1. Ta5Mo2 (space group C2/m), (001) surface, 7.2 Å film: r²SCAN+SOC work function 3.74 eV
2. Mg2Cr2O7 (space group C2/m, monoclinic), (110) surface plane, 14.8 Å slab: PET-OMat-S (machine-learned potential) surface energy 0.31 J/m2